Computed values

harmonic transition-state theory on RPBE//rev-vdW-DF2 gives BH₃* dissociation into BH₂* + H* on the Mo(321) surface at an acac coverage of 1.8 nm⁻² (1.67 nm² cell, acac: acetylacetonate) (remark: the layer has a lower arrangement that the search missed) a lg(k_fwd/s⁻¹) at 200 °C of 13.0, a lg(k_fwd/s⁻¹) at 300 °C of 13.1, a lg(k_fwd/s⁻¹) at 400 °C of 13.1 and a log10 of the backward rate constant in site⁻¹ s⁻¹ at 300 °C and unit coverages of 10.5.

harmonic transition-state theory on optB88-vdW//rev-vdW-DF2 predicts that the reaction Ru(C2H5)Cp(CO)2* → Ru(C2H5)Cp(CO)* + CO* on Ru(0001) precovered with 10.1 O per nm² (1.59 nm² cell) (remark: the same calculation in rev-vdW-DF2 missed its lab check on clean surfaces' barriers; may be too fast, as any rise to the separated fragments isn't counted) has a lg(k_fwd/s⁻¹) at 200 °C of 11.5, a lg(k_fwd/s⁻¹) at 300 °C of 11.7 and a lg(k_fwd/s⁻¹) at 400 °C of 11.8.

harmonic transition-state theory on rev-vdW-DF2 gives the reaction Rh(acac)(CO)2* + O* → Rh(CH3C(O)CHC(CH2)O)(CO)2* + OH* on Rh(100) (acac: acetylacetonate) (remark: this method missed its lab check on barriers) a 200 °C forward rate constant per site at unit coverages, log10(k/s⁻¹) of 3.8, a 300 °C forward rate constant per site at unit coverages, log10(k/s⁻¹) of 5.2, a 400 °C forward rate constant per site at unit coverages, log10(k/s⁻¹) of 6.3 and a log10 of the backward rate constant in site⁻¹ s⁻¹ at 300 °C and unit coverages of 4.2.